Computed values

tetragonal InAl2P2As (I-4m2, no. 119), at the lattice parameters of GaAl2P2As by HSE06 => theoretical band gap 2.06 eV
cubic Ba2YAuO6 (Fm-3m, no. 225) by PET-MAD-S 1.6+D3(BJ) (machine-learned potential) => shear modulus (Hill average) 76.55 GPa, Young's modulus (Hill average) 193.2 GPa, elastic constant C11 292.8 GPa, elastic constant C12 56.62 GPa, elastic constant C44 56.87 GPa, Poisson's ratio (Hill average) 0.262
CuAl2-type AgIn2, under 0.5 GPa by r2SCAN => lowest optical phonon at the zone centre (negative if imaginary) 46.44 cm⁻¹
orthorhombic Ag5Pt (Cmmm, no. 65), at the lattice parameters of Rh5Pt by r2SCAN+rVV10 => density of states within about 0.2 eV of the Fermi level 0.221 states/eV per atom
orthorhombic CdMgSTe (Pmm2, no. 25), under biaxial strain of -2.25% in the (100) plane, other dimensions fixed by revPBE0 => theoretical smallest direct gap 2.633 eV
orthorhombic Sc2Pd2AgAu (Amm2, no. 38) by LDA => density of states within about 0.4 eV of the Fermi level 0.544 states/eV per atom
ZnTe, sheared by +3% between the [001] and [110] axes by PBEsol on HSE06 bands with spin–orbit coupling => electron mobility at 300 K (mean over directions) 1235 cm²/(V s), hole mobility at 300 K (mean over directions) 215.3 cm²/(V s) [experiment: unstrained ZnTe (F-43m): hole mobility 100 cm²/(V s) (298 K); unstrained ZnTe (zincblende, F-43m): electron mobility 330 cm²/(V s)]
trigonal Mg2Al2S3Te2 (P-3m1, no. 164) by r2SCAN => mean electron mass 0.34 electron masses
rhombohedral ZnPbO3 (R32, no. 155) by r2SCAN (remark: without LO-TO splitting) => top optical phonon 577 cm⁻¹
monoclinic CaBi2S3O (Cm, no. 8) by r2SCAN => mean distance from O to its 3 nearest neighbours 2.364 Å, mean distance from S to its 3 nearest neighbours 2.770 Å
orthorhombic Ga5Al3Sb2As6 (Amm2, no. 38) by PET-OMAD-S (machine-learned potential) => shear modulus (Hill average) 34.84 GPa, Young's modulus (Hill average) 87.68 GPa, highest zone-centre vibration of the computed cell 355.8 cm⁻¹, energy of mixing from Ga5Al3Sb8 and Ga5Al3As8 in the Amm2 structure 10.57 meV/atom, Poisson's ratio (Hill average) 0.258, Vickers hardness (empirical estimate) 5.260 GPa
rhombohedral Li2Hg2PSb (R3m, no. 160) by PET-MAD-S 1.6 (machine-learned potential) => volume 22.1 Å³ per atom
orthorhombic Lu2InGaN4 (Amm2, no. 38) by PET-MAD-S 1.6+D3(BJ) (machine-learned potential) => volume 14.8 Å³ per atom
tetragonal CaAuZn2Si (I4mm, no. 107) by PBEsol => bulk modulus 85 GPa
Ba2CoGa (R3m) by PET-OMat-S (machine-learned potential) => lowest optical phonon at the zone centre (negative if imaginary) 42.06 cm⁻¹
orthorhombic InSbS3 (Cmc2_1, no. 36) by PET-OMat-S+D3(BJ) (machine-learned potential) (remark: doubtful: the cell is unstable against strain in DFT) => bulk modulus 36 GPa
rhombohedral NaCd2InBr6 (R3, no. 146) by r2SCAN+rVV10 => mean electron mass 0.50 electron masses
tetragonal Cs2TeO4 (I-42m, no. 121) by SCAN+rVV10 => volume 32.7 Å³ per atom
trigonal Cd2SrAs2 (P-3m1, no. 164) by HSE12 => theoretical band gap 1.14 eV
tetragonal Cu3Ag (I4/mmm, no. 139) by HSE06 => theoretical band gap 0.00 eV
cubic ZrCu2Ga (Fm-3m, no. 225) by r2SCAN => density of states within about 0.2 eV of the Fermi level 0.278 states/eV per atom, mean Fermi velocity 7.955 10⁵ m/s
cubic Sc6Al2CN (Fm-3m, no. 225), +2.4% strain along the [111] axis, no transverse cell relaxation by PBEsol => density of states within about 0.2 eV of the Fermi level 0.340 states/eV per atom, energy relative to the unstrained cell 6.801 meV/atom, uniaxial stress, positive in tension 5.144 GPa
trigonal AgGeBi (P3m1, no. 156) by r2SCAN (remark: doubtful: the cell's symmetry or starting geometry may have kept it from a lower structure; without LO-TO splitting) => top optical phonon 170 cm⁻¹
tetragonal Ta2ZnAl (I4/mmm, no. 139) by HSE06 => density of states within about 0.2 eV of the Fermi level 0.396 states/eV per atom